Simulation summary

crystal	symmetry	system	functional	remark	result
Hf (0001)/LaScO3 (010)	-	-	r2SCAN+rVV10	this method failed a lab check: a work of adhesion's change between two substrates	interfacial cleavage energy 1.79 J/m2; W_ad (capped at 2γ_metal) 1.79 J/m2; contact angle (CA) 99 °
RbBaFeH6	F-43m	-	r²SCAN	-	mean Bader effective charge Q_B of Rb 0.78 e; mean Bader effective charge Q_B of Ba 1.52 e; mean Bader effective charge Q_B of Fe 0.70 e; mean Bader effective charge Q_B of H -0.50 e
Y2IrPd3Ge4	P-4m2	-	r²SCAN	-	zz component of the Ir electric-field-gradient tensor in its principal axis system -9.97 ×10²¹ V/m²; electric field gradient asymmetry η at the iridium nucleus 0.00; abs(C_Q) for Ir 197 MHz; highest NQR transition frequency for Ir 98.3 MHz
Pd3InO6	Cmmm	-	r²SCAN	-	altermagnetic stabilisation energy, min E_other − min E_AM 0.5 meV per magnetic atom
Cs2Pt3Se4	Fmmm	hole transport	HSE06 with spin–orbit coupling	-	S (300 K, doping 1e+18 cm⁻³) 485 uV/K; S (300 K, doping 1e+19 cm⁻³) 290 uV/K; S (300 K, doping 1e+20 cm⁻³) 121 uV/K; S (300 K, doping 1e+21 cm⁻³) 59 uV/K
Sn2TeSe	R-3m	-	r2SCAN+rVV10	-	zz component of the Sn electric-field-gradient tensor in its principal axis system -0.14 ×10²¹ V/m²; electric field gradient asymmetry η at the tin nucleus 0.00
Zr78Al22 glass	-	-	r²SCAN	a learned potential made the glass	Young modulus 68.909 GPa
Na3Ag3HgF8	R-3m	-	r²SCAN	-	zz component of the Hg electric-field-gradient tensor in its principal axis system 4.44 ×10²¹ V/m²; electric field gradient asymmetry η at the mercury nucleus 0.01; abs(C_Q) for Hg 41.5 MHz; highest NQR transition frequency for Hg 20.8 MHz
RbCeCr2O8	C2/m	-	HSE06	-	calculated band gap E_g 1.80 eV
Fe6NiIr	Cmmm	-	r²SCAN	-	abs(C_Q) for Ir 232 MHz; highest NQR transition frequency for Ir 118 MHz
La5AuGe3	P-62m	-	r²SCAN	-	zz component of the Au electric-field-gradient tensor in its principal axis system -5.53 ×10²¹ V/m²; electric field gradient asymmetry η at the gold nucleus 0.00; abs(C_Q) for Au 73.2 MHz; highest NQR transition frequency for Au 36.6 MHz
LaYPdAu	Amm2	-	r²SCAN	-	electric field gradient asymmetry η at the lanthanum nucleus 0.22